Computed values

K2CoI4 in P21/m, +0.8% biaxial strain in the (001) plane | DFT-PBEsol (remark: doubtful) | electron band mass: 2.39 m₀
orthorhombic BaPbTi₂O₆ in Amm2, pressurized to 3 GPa | DFT-PBEsol | electron band mass: 0.69 m₀
NaLiS2 in P3m1 | DFT-PBEsol | electron band mass: 0.49 m₀
orthorhombic Y₃TaO₇ in Cmcm, pressurized to 4 GPa | DFT-PBEsol (remark: doubtful) | electron band mass: 0.93 m₀